First-principles data

- α-Ti in P6_3/mmc, shear strain of +1.8% between the [0001] and [1-100] directions: GFN1-xTB (tight binding) wavenumber of the lowest-lying optical phonon at the Brillouin zone centre (negative if imaginary) 151.5 cm^-1
- NiClI in R3m, at 1 GPa: LDA wavenumber of the lowest-lying optical phonon at the Brillouin zone centre (negative if imaginary) 118.3 cm^-1